Task: estimate the r²SCAN result for monoclinic BaSnO3 (P21/c, #14).
Answer: number of electrons in occupied 5p states per Ba atom 5.9, occupied Ba 5p band center relative to the valence band maximum -10.33 eV, number of electrons in occupied 5s states per Sn atom 0.7, occupied Sn 5s band center relative to the valence band maximum -5.86 eV, number of electrons in occupied 5p states per Sn atom 0.9 and occupied Sn 5p band center relative to the valence band maximum -3.18 eV

Q: What does r²SCAN give for hexagonal TbPdIn (P-62m, #189)?
A: The number of electrons in occupied 5p states per In atom is 2.2 and the E_F-referenced center of mass of the occupied In 5p partial DOS is -2.32 eV.

Task: estimate the r²SCAN result for tetragonal CaTiPt (P4/nmm, #129).
Answer: number of electrons in occupied 3d states per Ti atom 3.0, E_F-referenced center of mass of the occupied Ti 3d partial DOS -2.06 eV, number of electrons in occupied 5d states per Pt atom 9.0 and E_F-referenced center of mass of the occupied Pt 5d partial DOS -4.01 eV

Q: What does r²SCAN give for orthorhombic V12PdSi3 (Pmmm, #47)?
A: The number of electrons in occupied 3d states per V atom is 4.0, the E_F-referenced center of mass of the occupied V 3d partial DOS is -1.64 eV, the number of electrons in occupied 4d states per Pd atom is 9.0, the E_F-referenced center of mass of the occupied Pd 4d partial DOS is -4.80 eV, the number of electrons in occupied 3p states per Si atom is 3.2 and the E_F-referenced center of mass of the occupied Si 3p partial DOS is -3.65 eV.

Q: What does r²SCAN+rVV10 give for C15H6F4Hg2N2O (P21)?
A: The number of electrons in occupied 5d states per Hg atom is 9.8, the occupied Hg 5d band center relative to the valence band maximum is -5.75 eV, the number of electrons in occupied 2p states per C atom is 2.7, the occupied C 2p band center relative to the valence band maximum is -4.48 eV, the number of electrons in occupied 2p states per O atom is 4.6 and the occupied O 2p band center relative to the valence band maximum is -3.23 eV.

Q: What does r²SCAN give for monoclinic LiBa4Mo2N7 (P2/c, #13)?
A: The number of electrons in occupied 5p states per Ba atom is 5.9, the occupied Ba 5p band center relative to the valence band maximum is -11.97 eV, the number of electrons in occupied 4d states per Mo atom is 4.1, the occupied Mo 4d band center relative to the valence band maximum is -3.26 eV, the number of electrons in occupied 2p states per N atom is 4.3 and the occupied N 2p band center relative to the valence band maximum is -1.75 eV.

Task: estimate the r²SCAN result for Mg3Pt4Al (P4/mmm).
Answer: number of electrons in occupied 5d states per Pt atom 9.3, E_F-referenced center of mass of the occupied Pt 5d partial DOS -3.70 eV, number of electrons in occupied 3p states per Al atom 2.4 and E_F-referenced center of mass of the occupied Al 3p partial DOS -5.12 eV

Task: estimate the r²SCAN result for hexagonal BaSr2Au6 (P6/mmm, #191).
Answer: number of electrons in occupied 5p states per Ba atom 6.0, E_F-referenced center of mass of the occupied Ba 5p partial DOS -13.80 eV, number of electrons in occupied 5d states per Au atom 9.8 and E_F-referenced center of mass of the occupied Au 5d partial DOS -4.44 eV

Task: estimate the r²SCAN+rVV10 result for orthorhombic NaAgSrI4 (Imma, #74).
Answer: number of electrons in occupied 4d states per Ag atom 10, occupied Ag 4d band center relative to the valence band maximum -2.33 eV, number of electrons in occupied 5p states per I atom 5.7 and occupied I 5p band center relative to the valence band maximum -1.44 eV

Q: What does r²SCAN+rVV10 give for rhombohedral RbTl2ScBr6 (R-3, #148)?
A: The number of electrons in occupied 4p states per Br atom is 5.5 and the occupied Br 4p band center relative to the valence band maximum is -1.41 eV.

Q: What does r²SCAN give for orthorhombic KErMo2O8 (Pbcn, #60)?
A: The number of electrons in occupied 2p states per O atom is 4.8 and the occupied O 2p band center relative to the valence band maximum is -2.07 eV.

Task: estimate the r²SCAN+rVV10 result for triclinic C18H24Au2Cl2N8P2 (P-1, #2).
Answer: number of electrons in occupied 5d states per Au atom 9.6, occupied Au 5d band center relative to the valence band maximum -2.70 eV, number of electrons in occupied 2p states per C atom 2.9, occupied C 2p band center relative to the valence band maximum -4.96 eV, number of electrons in occupied 3p states per P atom 2.7 and occupied P 3p band center relative to the valence band maximum -4.94 eV